Simulation summary

Crystal; System; Functional; Remark; Result
*CHCCCHCHO + *O → *CHCCCHCO + *OH on Rh(100); -; harmonic transition-state theory on r2SCAN+rVV10//rev-vdW-DF2; the same calculation in rev-vdW-DF2 missed its lab check on barriers; "log10 of the forward rate constant in s⁻¹ (200 °C, per site at unit coverages) -0.5; log10 of the forward rate constant in s⁻¹ (300 °C, per site at unit coverages) 1.8; log10 of the forward rate constant in s⁻¹ (400 °C, per site at unit coverages) 3.4; log10 of the backward rate constant in s⁻¹ (300 °C, per site at unit coverages) -2.5"
iodine transfer from adsorbed SiI2OH to the Si-terminated (10-11) surface of hexagonal MoSi2 to form adsorbed SiIOH; -; harmonic transition-state theory on RPBE//rev-vdW-DF2; the barrier may be too low, as DFT didn't follow the whole path; "log10 of the forward rate constant in s⁻¹ (200 °C) 11.6; log10 of the forward rate constant in s⁻¹ (300 °C) 11.8; log10 of the forward rate constant in s⁻¹ (400 °C) 12.0"
CH2CCH2* → CH2CCH* + H* on Hf/N-terminated HfN(100); -; harmonic transition-state theory on rev-vdW-DF2; this method missed its lab check on barriers; "log10 of the forward rate constant in s⁻¹ (200 °C) 2.8; log10 of the forward rate constant in s⁻¹ (300 °C) 4.7; log10 of the forward rate constant in s⁻¹ (400 °C) 6.1; log10 of the backward rate constant in s⁻¹ (300 °C, per site at unit coverages) 4.4; log10 of the reaction probability per collision from the gas (300 °C) 0.0"
the reaction SiH2I2* → SiHI2* + H* on Co/Si-terminated CoSi(100) precovered with 4.3 PF3 per nm²; 1.17 nm² cell; harmonic transition-state theory on r2SCAN+rVV10//rev-vdW-DF2; "the same calculation in rev-vdW-DF2 missed its lab check on clean surfaces' barriers; the slab's lower magnetic state isn't used"; "log10 of the forward rate constant in s⁻¹ (200 °C) 11.5; log10 of the forward rate constant in s⁻¹ (300 °C) 11.7; log10 of the forward rate constant in s⁻¹ (400 °C) 11.8; log10 of the backward rate constant in s⁻¹ (300 °C, per site at unit coverages) 9.8; log10 of the reaction probability per collision from the gas (300 °C, if the layer doesn't block it) 0.0"
reaction CH3OH* → CH3* + OH* on Ir(211) precovered with 1.6 (Cp) per nm²; surface cell area 1.82 nm²; harmonic transition-state theory on RPBE//rev-vdW-DF2; -; "log10 of the forward rate constant in s⁻¹ (200 °C) -2.9; log10 of the forward rate constant in s⁻¹ (300 °C) -0.2; log10 of the forward rate constant in s⁻¹ (400 °C) 1.8; log10 of the backward rate constant in s⁻¹ (300 °C, per site at unit coverages) -10.3; log10 of the reaction probability per collision from the gas (300 °C, if the layer doesn't block it) -16.5"
step N2H4* → NH2NH* + H* on TMM-precovered Ru(0001) (2.0 TMM/nm²); 1.02 nm² cell, tmm: trimethylenemethane; harmonic transition-state theory on r2SCAN+rVV10//rev-vdW-DF2; the same calculation in rev-vdW-DF2 missed its lab check on clean surfaces' barriers; "log10 of the forward rate constant in s⁻¹ (200 °C) 7.6; log10 of the forward rate constant in s⁻¹ (300 °C) 8.5; log10 of the forward rate constant in s⁻¹ (400 °C) 9.3; log10 of the backward rate constant in s⁻¹ (300 °C, per site at unit coverages) -1.0"
CH3CHCH2N(CH3)CH3(ads) → CH3CHCH2(ads) + N(CH3)2(ads) on Al/Cu-terminated θ CuAl2(101); -; harmonic transition-state theory on r2SCAN+rVV10//rev-vdW-DF2; the same calculation in rev-vdW-DF2 missed its lab check on barriers; "log10 of the forward rate constant in s⁻¹ (200 °C) 4.3; log10 of the forward rate constant in s⁻¹ (300 °C) 6.2; log10 of the forward rate constant in s⁻¹ (400 °C) 7.5; log10 of the backward rate constant in s⁻¹ (300 °C, per site at unit coverages) 2.1"
surface reaction Mo((CH3)3CN)2(N(CH3)2)2* -> Mo((CH3)3CN)2(CH3NCH2)(N(CH3)2)* + H* on CH3/Mo(110) at 5.7 CH3 per nm²; surface cell area 1.75 nm²; harmonic transition-state theory on rev-vdW-DF2; "this method missed its lab check on clean surfaces' barriers; getting through the layer probably has a higher barrier; may be too fast, as any rise to the separated fragments isn't counted"; "log10 of the forward rate constant in s⁻¹ (200 °C) -2.8; log10 of the forward rate constant in s⁻¹ (300 °C) -1.3; log10 of the forward rate constant in s⁻¹ (400 °C) -0.3; log10 of the reaction probability per collision from the gas (300 °C, if the layer doesn't block it) -13.5"
dissociation of adsorbed cyclo[C(CH2CH3)(SiCl2)CHCHCHCH] into cyclo[C(CH2CH3)(SiCl)CHCHCHCH]* and Cl* on Co/Si-terminated CoSi2(110); -; harmonic transition-state theory on optB88-vdW//rev-vdW-DF2; the same calculation in rev-vdW-DF2 missed its lab check on barriers; "log10 of the forward rate constant in s⁻¹ (200 °C) 12.2; log10 of the forward rate constant in s⁻¹ (300 °C) 12.3; log10 of the forward rate constant in s⁻¹ (400 °C) 12.4; log10 of the backward rate constant in s⁻¹ (300 °C, per site at unit coverages) 10.0"
splitting of surface-bound RuF5 into adsorbed RuF4 and one fluorine adatom on the aluminum-terminated (100) face of RuAl precovered with 22.3 ruthenium atoms per square nanometer; surface cell area 1.07 nm²; harmonic transition-state theory on r2SCAN+rVV10//rev-vdW-DF2; "the same calculation in rev-vdW-DF2 missed its lab check on clean surfaces' barriers; the layer rearranges into a lower form than its reference; an adsorbed state may be short-lived; it may split as it lands; the layer has a lower arrangement that the search missed; may include the slab's own magnetism; counts from the reactant's rearranged layer; the layer is metastable; may be too fast, as any rise to the separated fragments isn't counted; further bonds break past the saddle"; "log10 of the forward rate constant in s⁻¹ (200 °C) 3.7; log10 of the forward rate constant in s⁻¹ (300 °C) 5.4; log10 of the forward rate constant in s⁻¹ (400 °C) 6.5"
H-elimination step cyclo[CH2CH2CH2CH2CH2CH2CHCH]* → cyclo[CH2CH2CH2CHCH2CH2CHCH]* + H* on an Pt(111) slab; -; harmonic transition-state theory on rev-vdW-DF2; this method missed its lab check on barriers; "log10 of the forward rate constant in s⁻¹ (200 °C) 3.9; log10 of the forward rate constant in s⁻¹ (300 °C) 5.4; log10 of the forward rate constant in s⁻¹ (400 °C) 6.4; log10 of the backward rate constant in s⁻¹ (300 °C, per site at unit coverages) 4.7; log10 of the reaction probability per collision from the gas (300 °C) 0.0"
surface reaction CH3CHCH2* → CH3CCH2* + H* over η2-CuAl(001) (Al/Cu termination, b < c < a setting); -; harmonic transition-state theory on r2SCAN+rVV10//rev-vdW-DF2; the same calculation in rev-vdW-DF2 missed its lab check on barriers; "log10 of the forward rate constant in s⁻¹ (200 °C) 1.1; log10 of the forward rate constant in s⁻¹ (300 °C) 3.3; log10 of the forward rate constant in s⁻¹ (400 °C) 4.8; log10 of the backward rate constant in s⁻¹ (300 °C, per site at unit coverages) 7.9; log10 of the reaction probability per collision from the gas (300 °C) -3.7"
reaction Mo(CH3NCH2)(N(CH3)2)* → Mo(N(CH3)2)* + CH3NCH2* on Si-terminated Mo3Si(110) precovered with 14.8 Si per nm²; surface cell area 1.35 nm²; harmonic transition-state theory on rev-vdW-DF2; "this method missed its lab check on clean surfaces' barriers; the surface itself rearranges; the layer has a lower arrangement that the search missed; the saddle has no imaginary mode on a rigid slab"; "log10 of the forward rate constant in s⁻¹ (200 °C) 7.7; log10 of the forward rate constant in s⁻¹ (300 °C) 8.7; log10 of the forward rate constant in s⁻¹ (400 °C) 9.3; log10 of the backward rate constant in s⁻¹ (300 °C, per site at unit coverages) 1.1"
the reaction Ni(Me-amd)* → Ni* + Me-amd* on Al-terminated Ni2Al3(10-11); Me-amd: N,N'-dimethylacetamidinate; harmonic transition-state theory on r2SCAN+rVV10//rev-vdW-DF2; the same calculation in rev-vdW-DF2 missed its lab check on barriers; "log10 of the forward rate constant in s⁻¹ (200 °C) 4.7; log10 of the forward rate constant in s⁻¹ (300 °C) 6.1; log10 of the forward rate constant in s⁻¹ (400 °C) 7.0; log10 of the backward rate constant in s⁻¹ (300 °C, per site at unit coverages) 4.6"
dissociation of adsorbed NbCl5 into NbCl4* and Cl* on Si-terminated NbSi2(10-12) bearing 3.3 N(CH3)2 per nm²; surface cell area 1.53 nm²; harmonic transition-state theory on RPBE//rev-vdW-DF2; "the layer rearranges into a higher form than its reference, and a lower one may exist; the saddle has no imaginary mode on a rigid slab; the surface itself rearranges; the search may have missed a lower arrangement of the layer; may be too fast, as any rise to the separated fragments isn't counted; the reactant is unbound in this method, so this means little"; "log10 of the forward rate constant in s⁻¹ (200 °C) 10.2; log10 of the forward rate constant in s⁻¹ (300 °C) 10.6; log10 of the forward rate constant in s⁻¹ (400 °C) 10.9"
reaction Ni(acac)2* → Ni(CH3C(O)CHC(CH2)O)(acac)* + H* on Ni/Si-terminated NiSi(111) precovered with 2.6 N(CH3)2 per nm²; 1.54 nm² cell, acac: acetylacetonate; harmonic transition-state theory on r2SCAN+rVV10//rev-vdW-DF2; "the same calculation in rev-vdW-DF2 missed its lab check on clean surfaces' barriers; the layer rearranges into a higher form than its reference, and a lower one may exist; an adsorbed state may be short-lived; a lower path, on which other bonds change too, may exist; only an estimate, as no saddle converged; may be too fast, as any rise to the separated fragments isn't counted"; "log10 of the forward rate constant in s⁻¹ (200 °C) 0.8; log10 of the forward rate constant in s⁻¹ (300 °C) 2.9; log10 of the forward rate constant in s⁻¹ (400 °C) 4.5"
cyclo[CH(SiCl2)CHCHCHCH]* -> cyclo[CH(SiCl)CHCHCHCH]* + Cl* on Si-terminated Mo5Si3(110); -; harmonic transition-state theory on RPBE//rev-vdW-DF2; the barrier may be too low, as DFT didn't follow the whole path; "log10 of the forward rate constant in s⁻¹ (200 °C) 9.1; log10 of the forward rate constant in s⁻¹ (300 °C) 9.8; log10 of the forward rate constant in s⁻¹ (400 °C) 10.2; log10 of the backward rate constant in s⁻¹ (300 °C, per site at unit coverages) 5.7"